{"formula": "Ti3Mo", "sg": "R-3m", "xc": "DFT (r2SCAN)", "shear elastic modulus [GPa]": 34, "Young's modulus E [GPa]": 94}